## C17H13ClN2O (space group P-1, No. 2)
r²SCAN+rVV10 results
electron mass (at 4° from [1−1−1]): 1.5 m_e
electron mass (at 26° from the normal to the bc plane): 4.4 m_e
electron mass (at 22° from [01−1]): 30 m_e

## TlWBr3Cl3 (space group Cm)
r²SCAN+U+rVV10 results
electron mass (at 12° from the normal to the ab plane): 1.2 m_e
electron mass (along b): 1.6 m_e
electron mass (at 12° from a): 1.8 m_e

## Hf2V2O8(SO4) (space group Cc, No. 9)
r2SCAN meta-GGA results
electron mass (along c): 1.1 m_e
electron mass (along b): 1.7 m_e

## Cs3Y3PuO8 (space group R-3m, No. 166)
r2SCAN meta-GGA results
electron mass (in the ab plane): 4.4 m_e
electron mass (along c): 5.0 m_e

## SbP2O6F2 (space group P-3, No. 147)
r²SCAN+rVV10 results
electron mass (in the ab plane): 5.5 m_e
electron mass (along c): 40 m_e

## Ag14Mg2Te9 (space group P-1, No. 2)
r²SCAN+rVV10 results
electron mass (at 9° from the normal to the ac plane): 0.048 m_e
electron mass (at 18° from [10−1]): 0.054 m_e
electron mass (at 8° from [101]): 0.13 m_e

## Cu2GaCl6 (space group P-1, No. 2)
r²SCAN+rVV10 results
electron mass (at 7° from c): 3.9 m_e
electron mass (at 27° from a): 22 m_e

## Ag2CuBr3 (space group P3m1, No. 156)
r²SCAN+rVV10 results
electron mass (in the ab plane): 0.24 m_e
electron mass (along c): 0.18 m_e

## KNaBeH4 (space group P63)
r2SCAN meta-GGA results
electron mass (in the ab plane): 0.96 m_e
electron mass (along c): 1.1 m_e

## Ba8H2As4O (space group I4/mmm, No. 139)
r²SCAN+rVV10 results
electron mass (in the ab plane): 0.23 m_e
electron mass (along c): 1.7 m_e

## Cs2Mn(SO4)2·6H2O (space group P21/c, No. 14)
r²SCAN+U results
electron mass (at 4° from c): 0.49 m_e
electron mass (at 4° from the normal to the bc plane): 0.51 m_e
electron mass (along b): 0.52 m_e

## Ba3NpZr2O9 (space group P-3m1, No. 164)
r2SCAN meta-GGA results
electron mass (along c): 14 m_e

## Cs2TeS4 (space group C2/m, No. 12)
r²SCAN+rVV10 results
electron mass (at 8° from c): 0.42 m_e
electron mass (at 8° from the normal to the bc plane): 0.84 m_e
electron mass (along b): 1.3 m_e

## Ba2Ag2CoO2Se2 (space group I4/mmm, No. 139)
r2SCAN meta-GGA results
electron mass (in the ab plane): 0.71 m_e
electron mass (along c): 0.52 m_e

## Rb5Hf2F13 (space group C2/m, No. 12)
r2SCAN meta-GGA results
electron mass (at 9° from a): 0.58 m_e
electron mass (at 9° from the normal to the ab plane): 0.59 m_e
electron mass (along b): 0.61 m_e

## CaGd2S2F4 (space group I4/mmm, No. 139)
r2SCAN meta-GGA results
electron mass (in the ab plane): 0.45 m_e
electron mass (along c): 2.7 m_e

## Bi2TeS2 (space group R3m, No. 160)
r²SCAN+rVV10 results
electron mass (in the ab plane): 0.24 m_e
electron mass (along c): 0.82 m_e

## C18H18ClFeN (space group P-1, No. 2)
r²SCAN+rVV10 results
electron mass (at 15° from [101]): 6.8 m_e
electron mass (at 2° from [10−1]): 16 m_e

## CsReO4 (space group Pnma)
r2SCAN meta-GGA results
electron mass (along b): 4.2 m_e
electron mass (along c): 10 m_e
electron mass (along a): 13 m_e

## Sc2O2(SeO3) (space group P21/c, No. 14)
r2SCAN meta-GGA results
electron mass (at 7° from the normal to the bc plane): 1.2 m_e
electron mass (at 7° from c): 2.5 m_e
electron mass (along b): 7.0 m_e

## RbNa(NH2)2 (space group Pnma)
r²SCAN+rVV10 results
electron mass (along c): 0.43 m_e
electron mass (along b): 0.43 m_e
electron mass (along a): 0.50 m_e

## Na3LiPa2Se6 (space group C2/m, No. 12)
r²SCAN+rVV10 results
electron mass (at 4° from [101]): 5.6 m_e
electron mass (at 4° from [10−1]): 11 m_e
electron mass (along b): 14 m_e

## TlPdPaS3 (space group Cmcm)
r²SCAN+rVV10 results
electron mass (along a): 3.0 m_e
electron mass (along b): 9.4 m_e
electron mass (along c): 46 m_e

## CsRbCdGe (space group Amm2)
r2SCAN meta-GGA results
electron mass (along a): 0.33 m_e
electron mass (along b): 0.35 m_e
electron mass (along c): 0.51 m_e

## HfSe2S (space group P21/m, No. 11)
r²SCAN+rVV10 results
electron mass (at 2° from a): 0.11 m_e
electron mass (at 2° from the normal to the ab plane): 5.5 m_e
electron mass (along b): 5.5 m_e

## SrZn2As2 (space group P-3m1, No. 164)
r2SCAN meta-GGA results
electron mass (in the ab plane): 0.11 m_e
electron mass (along c): 16 m_e

## K2NaSb (space group P63/mmc, No. 194)
r²SCAN+rVV10 results
electron mass (in the ab plane): 0.17 m_e
electron mass (along c): 0.19 m_e

## Sr2H2IBr (space group P4mm, No. 99)
r²SCAN+rVV10 results
electron mass (in the ab plane): 0.51 m_e
electron mass (along c): 0.54 m_e

## HNO3 (space group P21/c, No. 14)
r²SCAN+rVV10 results
electron mass (along b): 2.6 m_e
electron mass (along c): 3.9 m_e

## NiP2O7 (space group P-1, No. 2)
r²SCAN+U results
electron mass (at 4° from a): 1.5 m_e
electron mass (at 8° from the normal to the ab plane): 5.8 m_e

## Cs2CuMnCl6 (space group P4/nmm, No. 129)
r²SCAN+U+rVV10 results
electron mass (in the ab plane): 0.61 m_e

## Li2ZrN2 (space group P-3m1)
r2SCAN meta-GGA results
electron mass (in the ab plane): 0.58 m_e
electron mass (along c): 5.0 m_e